| Crystal | Symmetry | System | Method | Surface energy per unit area [J/m^2] |
|---|---|---|---|---|
| (010)-oriented orthorhombic CoNiGeSi surface | Pmc2₁ | t_film = 5.8 Å | DFT (PBEsol) | 2.42 |
| (112̄0)-oriented rhombohedral InAlAsSb surface | R3m | t_film = 6.5 Å | PET-OMat-S (machine-learned potential) | 0.50 |